DFT results

1. m-Hf0.5Zr0.5O2 (111) slab in vacuum (P21/c, 8 cation layers), Hf planes alternating with Zr planes, H2O coverage: 4 per 49 Å² cell on each face: r²SCAN+rVV10 (remark: this method missed its lab check) surface energy (mean of both faces, relative to the crystal and free H2O at 0 K) -0.2 J/m2, energy change from the bare film (per H2O taken up, negative if favorable) -1.380 eV